{"compound": "GdGa3(10-11)", "space_group": "P63/mmc, #194", "method": "r²SCAN", "work function φ [eV]": 4.13}
{"compound": "CaPdIn5(113)", "space_group": "P4/mmm, #123", "method": "r²SCAN", "work function φ [eV]": 3.83}